Calculated properties

Calculations on YCuGa2Al (I-4m2, No. 119) with r²SCAN yield an unscreened free-carrier plasma energy ħω_p of 4.34 eV, a lowest of the three principal unscreened plasma energies of 3.24 eV, a lowest plasmon energy ħω_pl of 14.67 eV, a localized surface plasmon resonance quality factor −ε1/ε2 at 633 nm of 0.06, an opaque-surface solar absorptance α_sol of 43 % and a visible light transmittance of a 10 nm film of 22 %. With r²SCAN, we obtain for LiSrPdP2 (I-4m2, No. 119) an unscreened free-carrier plasma energy ħω_p of 4.17 eV, a lowest of the three principal unscreened plasma energies of 4.09 eV, a lowest plasmon energy ħω_pl of 15.43 eV, an opaque-surface solar absorptance α_sol of 59 %, a visible light transmittance of a 10 nm film of 42 % and a width of the hyperbolic region of 0.02 eV. With r²SCAN, we obtain for Rh2SiSb (P2_1/m, No. 11) an unscreened free-carrier plasma energy ħω_p of 3.78 eV, a lowest of the three principal unscreened plasma energies of 2.51 eV, a lowest plasmon energy ħω_pl of 19.51 eV, an opaque-surface solar absorptance α_sol of 49 %, a visible light transmittance of a 10 nm film of 22 % and a width of the hyperbolic region of 0.00 eV. With r²SCAN, we obtain for CaRh6SiP3 (P-6m2, No. 187) an unscreened free-carrier plasma energy ħω_p of 3.07 eV, a lowest of the three principal unscreened plasma energies of 2.88 eV, a lowest plasmon energy ħω_pl of 20.03 eV, an opaque-surface solar absorptance α_sol of 47 %, a visible light transmittance of a 10 nm film of 22 % and a width of the hyperbolic region of 0.00 eV. Calculations on Co3NiPt4 (I4/mmm) with r²SCAN yield an unscreened free-carrier plasma energy ħω_p of 6.34 eV, a lowest of the three principal unscreened plasma energies of 5.64 eV, a lowest plasmon energy ħω_pl of 22.68 eV, a localized surface plasmon resonance quality factor −ε1/ε2 at 633 nm of 0.25, an opaque-surface solar absorptance α_sol of 32 % and a visible light transmittance of a 10 nm film of 15 %. With r²SCAN, we obtain for Ni2PdAl2 (P4/mbm) an unscreened free-carrier plasma energy ħω_p of 5.32 eV, a lowest of the three principal unscreened plasma energies of 4.83 eV, a lowest plasmon energy ħω_pl of 16.65 eV, a localized surface plasmon resonance quality factor −ε1/ε2 at 633 nm of 0.32, an opaque-surface solar absorptance α_sol of 39 % and a visible light transmittance of a 10 nm film of 30 %. Calculations on CaY3Rh8 (R3m, No. 160) with r²SCAN yield an unscreened free-carrier plasma energy ħω_p of 4.11 eV, a lowest of the three principal unscreened plasma energies of 4.01 eV, a lowest plasmon energy ħω_pl of 9.81 eV, a localized surface plasmon resonance quality factor −ε1/ε2 at 633 nm of 0.74, an opaque-surface solar absorptance α_sol of 33 % and a visible light transmittance of a 10 nm film of 23 %. With r²SCAN, we obtain for AgPdO3 (Cmmm) an unscreened free-carrier plasma energy ħω_p of 1.75 eV, a lowest of the three principal unscreened plasma energies of 1.36 eV, a lowest plasmon energy ħω_pl of 8.78 eV, an opaque-surface solar absorptance α_sol of 59 %, a visible light transmittance of a 10 nm film of 32 % and a width of the hyperbolic region of 0.11 eV.